Simulation summary

Within LDA, the tetragonal CoNbGe2(100) surface (No. 129) (slab thickness = 3.7 Å) (remark: doubtful: it includes the strain energy of another functional's geometry) is found to have a surface energy per unit area of 1.9 J m⁻². the orthorhombic ScHfGe4(110) surface (No. 38) (slab thickness = 8.0 Å) was studied in PET-OMat-S (machine-learned potential), where its surface energy per unit area equals 1.1 J m⁻². Within HISS, the hexagonal Sc3RhAl3Sn2(10-10) surface (No. 189) (slab thickness = 18.0 Å) (remark: doubtful: it includes the strain energy of another functional's geometry) is found to have a surface energy per unit area of 1.1 J m⁻². the tetragonal LaVO4(001) surface (No. 88) (slab thickness = 11.9 Å) was studied in HSE06, where its surface energy per unit area equals 0.6 J m⁻². the rhombohedral YZrPSe(11-20) surface (No. 160) (slab thickness = 3.8 Å) was studied in PET-OMat-S (machine-learned potential), where its surface energy per unit area equals 1.1 J m⁻². the tetragonal Ti4CO(110) surface (No. 109) (slab thickness = 9.9 Å) was studied in SOGGA (remark: doubtful: it includes the strain energy of another functional's geometry), where its surface energy per unit area equals 3.1 J m⁻². Within vdW-DF2, the (001) surface of Cs2VF4 (I4/mmm) (14.6 Å film) (remark: not the ground state; doubtful: it includes the strain energy of another functional's geometry) is found to have a surface energy per unit area of 0.2 J m⁻². Within PBEsol, the (0001) surface of hexagonal Gd2O3 (P-3m1) (11.7 Å film) is found to have a surface energy per unit area of 0.9 J m⁻². the tetragonal BaLa4(101) surface (No. 139) (slab thickness = 11.0 Å) was studied in r²SCAN, where its surface energy per unit area equals 0.7 J m⁻². Within PBEsol, the monoclinic Co2PtNi8(001) surface (No. 12) (slab thickness = 16.1 Å) is found to have a surface energy per unit area of 2.9 J m⁻². the rhombohedral BaIrGa2(11-20) surface (No. 166) (slab thickness = 4.3 Å) was studied in HSE06 (remark: doubtful: it includes the strain energy of another functional's geometry), where its surface energy per unit area equals 0.8 J m⁻². Within MACE-MPA-0 (machine-learned potential), the (010) surface of Pb4S3Se (P21/m) (8.4 Å film) is found to have a surface energy per unit area of 0.2 J m⁻². Within WC, the monoclinic K2HOCl(010) surface (No. 11) (slab thickness = 8.3 Å) (remark: doubtful: it includes the strain energy of another functional's geometry) is found to have a surface energy per unit area of 0.3 J m⁻². Within PBEsol+D3(BJ), the (100) surface of InGa4PAs4 (Imm2) (8.1 Å film) (remark: doubtful: it includes the strain energy of another functional's geometry) is found to have a surface energy per unit area of 0.9 J m⁻². Within r2SCAN+rVV10+SOC, the tetragonal TaNbIn(100) surface (No. 107) (slab thickness = 6.9 Å) (remark: doubtful: it includes the strain energy of another functional's geometry) is found to have a surface energy per unit area of 2.6 J m⁻². Within r²SCAN, the orthorhombic SrZn2Al5(100) surface (No. 71) (slab thickness = 10.4 Å) is found to have a surface energy per unit area of 0.8 J m⁻².